Simulation summary

Q: What does hybrid DFT (HSE06) give for a neutral calcium vacancy in Ca₂H₃Br (space group P3̄m1, trigonal) (supercell size: 54 atoms, reference: pure elements) (remark: doubtful: the cell, or its vacuum, may be too small for this result)?
A: The formation energy is 3.33 eV.

Task: estimate the hybrid DFT (HSE06) result for a neutral rhodium vacancy (next to 3 Ga, 4 La and 3 Rh) in La₃Rh₄Ga₂ (space group C2/m, monoclinic) (supercell size: 27 atoms, reference: pure elements) (remark: doubtful: it includes the strain energy of another functional's geometry).
Answer: formation energy 1.58 eV

Task: estimate the BEEF-vdW result for a neutral tin vacancy (3-fold site) in PbCdSn₂S₄ (space group Pm, monoclinic) (supercell size: 32 atoms, reference: pure elements) (remark: doubtful: it includes the strain energy of another functional's geometry).
Answer: formation energy 0.81 eV

Task: estimate the rVV10 result for a neutral molybdenum-on-rhenium antisite (next to 6 S) in MoReS₃Se (space group Cm, monoclinic) (supercell size: 24 atoms, reference: pure elements).
Answer: formation energy -1.73 eV

Task: estimate the DFT (r2SCAN) result for a neutral tellurium-on-selenium antisite (site 1 of 2) in Zn₄Se₃Te (space group Amm2, orthorhombic) (supercell size: 32 atoms, reference: pure elements).
Answer: formation energy 0.64 eV

Q: What does DFT-PBEsol give for a neutral Al vacancy in In3AlN2P2 (space group Amm2) (32-atom cell, from the pure elements)?
A: The formation energy is 3.33 eV.

Q: What does DFT (r2SCAN) give for a neutral silicon vacancy (4-fold site) in Sr₂Au₄InSi₃ (space group P4̄m2, tetragonal) (supercell size: 30 atoms, reference: pure elements)?
A: The formation energy is 0.24 eV.

Q: What does BEEF-vdW give for a neutral titanium-on-cobalt antisite in Ti₂Ta₂Co (space group I4/mmm, tetragonal) (supercell size: 25 atoms, reference: pure elements) (remark: doubtful: it includes the strain energy of another functional's geometry)?
A: The formation energy is 1.11 eV.

Task: estimate the r²SCAN+D3(BJ) result for a neutral As-on-Ga antisite (site 2 of 3) in Ga3P2As (space group Cc) (36-atom cell, from the pure elements).
Answer: formation energy 2.81 eV

Q: What does PET-OMat-S (machine-learned potential) give for neutral interstitial nitrogen in Fe₂CoGa (space group P4/mmm, tetragonal) (supercell size: 32 atoms, reference: pure elements)?
A: The formation energy is -0.32 eV.

Q: What does r²SCAN+D3(BJ)-ATM+SOC give for a neutral lanthanum-on-platinum antisite (site 4 of 4) in CaLa₃Pt₈ (space group R3m, rhombohedral) (supercell size: 48 atoms, reference: pure elements) (remark: doubtful)?
A: The formation energy is 2.77 eV.

Task: estimate the SevenNet-l3i5 (machine-learned potential) result for a neutral Ti vacancy (6-fold site) in Ti3Si2 (space group P4/mbm) (30-atom cell, Ti-rich).
Answer: formation energy 3.16 eV